Simulation summary

Crystal, Symmetry, Case, Theory, Result
Co2Cu(001), P2/m, 6.1 Å thin film, rev-vdW-DF2, work function 5.1 eV
ceria (CeO2), Fm-3m, "N substituting for O, 6.25% N", GGA-PBE, total spin magnetic moment of the cell 1 μ_B; largest local spin magnetic moment μ_spin 0.415 μ_B